Calculated properties

ZrScRh₁₀ (C2/m) | DFT (PBEsol) | density of states within about 0.4 eV of the Fermi energy: 1.124 states/eV per atom
Ti2HfNi (P4/mmm) | DFT (PBEsol) | calculated bandgap energy: 0.00 eV
LiNa2BiBr6 (R3) | PET-MAD-S 1.6 (machine-learned potential) | average volume per atom: 31.2 Å³/atom
InAl₂Sb₃ (Imm2) | DFT (r2SCAN) | wavenumber of the lowest-lying optical phonon at the Brillouin zone centre (negative if imaginary): 52.93 1/cm | orientation-averaged phonon thermal conductivity at 300 K: 19.01 W/mK | direction-averaged lattice contribution to the thermal conductivity at 300 K with every element isotopically pure: 19.23 W/mK
ZrTe2 (R-3m) | r2SCAN+D3(BJ) | average volume per atom: 32.0 Å³/atom
CaSn₂S₃ (I4/mmm) | vdW-DF3-opt2 | average volume per atom: 23.9 Å³/atom
LuGaNb₂O₈ (Cm) | EV93 | CBM effective mass: 1.38 m_e
GeHgSeTe (P6̄m2) | rVV10 | average volume per atom: 35.3 Å³/atom